Computed values

We ran DFT-r2SCAN on LaMg₂PtAu [I4mm, tetragonal] and found that its C11 is 102 GPa, its C12 is 68.1 GPa, its C13 is 65.4 GPa, its C33 is 125 GPa, its C44 is 22.2 GPa and its C66 is 27.5 GPa.

When Ni₂Al₂Si [P3̄m1, trigonal] is calculated with DFT-r2SCAN, the C11 is 296 GPa, the C12 is 124 GPa, the C13 is 77.4 GPa, the C33 is 323 GPa, the C44 is 116 GPa and the C14 is -8.7 GPa.

We ran DFT-r2SCAN on ZrNi₂P₂ [P3̄m1, trigonal] and found that its C11 is 272 GPa, its C12 is 106 GPa, its C13 is 123 GPa, its C33 is 279 GPa, its C44 is 81.3 GPa and its C14 is 17.7 GPa.

We ran DFT-r2SCAN on YPd₆Si₄ [P6̄m2, hexagonal] and found that its C11 is 244 GPa, its C12 is 134 GPa, its C13 is 141 GPa, its C33 is 232 GPa and its C44 is 64.6 GPa.